When Sr3In [P4/mmm] is calculated with DFT-r2SCAN, the Sr-4d N(EF) per eV per Sr atom is 0.58, the In-5s N(EF) per eV per In atom is 0.045 and the In-5p N(EF) per eV per In atom is 0.61.
We ran DFT-r2SCAN on GaAlO3 [R32] and found that its 4s-projected electron count per Ga site in the occupied bands is 0.5, its DOS-weighted average of E − E_VBM over occupied Ga 4s states is -5.69 eV, its 4p-projected electron count per Ga site in the occupied bands is 0.7, its DOS-weighted average of E − E_VBM over occupied Ga 4p states is -3.63 eV, its 3p-projected electron count per Al site in the occupied bands is 0.6 and its DOS-weighted average of E − E_VBM over occupied Al 3p states is -3.49 eV.
We ran DFT-r2SCAN on MnPd4Sb [C2/m] and found that its maximum spin moment within an atomic sphere is 4.18 Bohr magnetons.
When Li8Fe4O11 [P1] is calculated with r2SCAN+U, the electron effective mass is 21.00 mₑ.